First-principles data

With B2GP-PLYP-D3(BJ)//ωB97X-D3(BJ), we obtain for the gas-phase dissociative ionization e⁻ + Ir(C5Me5) → Ir⁺ + C5Me5 + 2 e⁻ (remark: not checked against measurements; a ground state's spin is unsure) an E_th (thermochemical, 0 K) of 12.18 eV. With LDA, we obtain for polar orthorhombic (Pca21) Hf0.5Zr0.5O2 with V on 6.25% of the cation sites and N on 3.12% of the anion sites (stress-free, one quasi-random Hf15Zr15V2O62N2 cell, single domain, axis 1 the long one and 3 along the polarization as counted from fluorite) (remark: not checked against measurements; functionals disagree widely) a 33 component of the piezoelectric strain tensor d of -7.3 pm/V and a substrate-clamped piezoelectric response d33,f along c of -10.46 pm/V. Calculations on atomic F adsorbed on a free sheet of graphene (coverage 0.77 per nm²) with RPA@PBEsol//r2SCAN+rVV10 (remark: not checked against measurements) yield an electronic adsorption energy ΔE_ads, exothermic negative of -1.00 eV. With PBEsol ΔSCF on r2SCAN+rVV10 geometries, we obtain for a C atom (in C5HF6O2; bonded to O and 2 C; one of 2 alike) of reacted hexafluoroacetylacetone (enol) (split into C5HF6O2 (on Hf) and H (on O)) on bare (-111) surface of monoclinic HfO2 (at a coverage of 0.76/nm²) (remark: not checked against measurements; other products may be lower; less sure, as electrons probably drifted into a level that the hole pulls down) a chemical shift in C 1s binding energy against C bonded to O and 2 C in gaseous 1,1,1,5,5,5-hexafluoro-2,4-pentanedione (bonds of 1.23, 1.43 and 1.54 Å to heavy atoms) of -1.55 eV.